DFT results

Formula & Space group & Method & Result \\
\hline
RbCsTeSe & P3m1 & r²SCAN+rVV10 shifted to the HSE06 gap & static refractive index n(0) 1.99; electronic contribution to the dielectric constant 3.96; 589 nm refractive index 2.11; long-wavelength refractive-index anisotropy 0.407; birefringence at 589 nm 0.548; direct absorption edge (α = 1 μm⁻¹) 3.37 eV \\
UPa2Rb3As6 & C2/m & r²SCAN+rVV10 shifted to the HSE06 gap & static refractive index n(0) 3.11; electronic contribution to the dielectric constant 9.66; 589 nm refractive index 3.65; long-wavelength refractive-index anisotropy 0.759; birefringence at 589 nm 1.034; direct absorption edge (α = 1 μm⁻¹) 1.53 eV \\
ZnAgPS4 & I-4 & r²SCAN shifted to the HSE06 gap & static refractive index n(0) 2.31; electronic contribution to the dielectric constant 5.33; 589 nm refractive index 2.41; long-wavelength refractive-index anisotropy 0.054; birefringence at 589 nm 0.050; Abbe number (νd) 18 \\
Au2KCs & Amm2 & r²SCAN shifted to the HSE06 gap & static refractive index n(0) 3.23; electronic contribution to the dielectric constant 10.4; 589 nm refractive index 2.88; long-wavelength refractive-index anisotropy 1.096; birefringence at 589 nm 0.667; direct absorption edge (α = 1 μm⁻¹) 0.32 eV \\
Cs2PbTeSe & P21/m & r²SCAN+rVV10 shifted to the HSE06 gap & static refractive index n(0) 2.36; electronic contribution to the dielectric constant 5.58; 589 nm refractive index 2.78; long-wavelength refractive-index anisotropy 0.271; birefringence at 589 nm 0.730; direct absorption edge (α = 1 μm⁻¹) 1.88 eV \\
cesium tetrafluoroantimonate(III) & Pbam & r²SCAN shifted to the HSE06 gap & static refractive index n(0) 1.61; electronic contribution to the dielectric constant 2.60; 589 nm refractive index 1.63; long-wavelength refractive-index anisotropy 0.043; birefringence at 589 nm 0.048; Abbe number (νd) 38 \\
KC6O3NH2Cl2 & P-1 & r²SCAN+rVV10 shifted to the HSE06 gap & static refractive index n(0) 1.90; electronic contribution to the dielectric constant 3.59; 589 nm refractive index 2.19; long-wavelength refractive-index anisotropy 0.590; birefringence at 589 nm 1.171; direct absorption edge (α = 1 μm⁻¹) 2.19 eV \\
MgCaSrAs2 & Cmc21 & r²SCAN+rVV10 shifted to the HSE06 gap & static refractive index n(0) 2.78; electronic contribution to the dielectric constant 7.73; 589 nm refractive index 3.23; long-wavelength refractive-index anisotropy 0.026; birefringence at 589 nm 0.016; direct absorption edge (α = 1 μm⁻¹) 2.10 eV \\
C10H8F2O2 & P1 & r²SCAN+rVV10 shifted to the HSE06 gap & static refractive index n(0) 1.70; electronic contribution to the dielectric constant 2.89; 589 nm refractive index 1.73; long-wavelength refractive-index anisotropy 0.193; birefringence at 589 nm 0.216; Abbe number (νd) 29 \\
PaLaSr2O6 & P21/c & r²SCAN shifted to the HSE06 gap & static refractive index n(0) 1.90; electronic contribution to the dielectric constant 3.60; 589 nm refractive index 1.93; long-wavelength refractive-index anisotropy 0.023; birefringence at 589 nm 0.024; Abbe number (νd) 45 \\
AcIrF7 & P21 & r²SCAN shifted to the HSE06 gap & static refractive index n(0) 1.61; electronic contribution to the dielectric constant 2.58; 589 nm refractive index 1.77; long-wavelength refractive-index anisotropy 0.042; birefringence at 589 nm 0.133; direct absorption edge (α = 1 μm⁻¹) 2.24 eV \\
CrBePbF6 & P1 & r²SCAN+U shifted to the HSE06 gap & static refractive index n(0) 1.58; electronic contribution to the dielectric constant 2.50; 589 nm refractive index 1.60; long-wavelength refractive-index anisotropy 0.005; birefringence at 589 nm 0.009; Abbe number (νd) 44 \\